Computed values

Compound & Space group & System & Method & A_iso(¹³C) [MHz] & Axial component b of the carbon-13 hyperfine tensor (A∥ = a + 2b) [MHz] & net spin within the atom's Voronoi cell [electrons] \\
\hline
C & Fd-3m & Au on C's site, charge +2, spin 1/2, about C3v symmetry, nucleus: C with 4 C at 1.52 to 1.54 Å, 5.46 Å from the atom with the most spin, mean of 3 alike & PBEsol on HSE06 geometries & 8.10 & 1.40 & 0.010 \\
4H-SiC & - & S atom occupying a C lattice site, 4H polytype, charge +1, spin 1/2, on the hexagonal site of C, about Cs symmetry, nucleus: C with 4 Si at 1.88 to 1.89 Å, 3.56 Å from the atom with the most spin, mean of 2 alike & DD-PBE0 on HSE06 geometries & 24.6 & 0.18 & 0.004 \\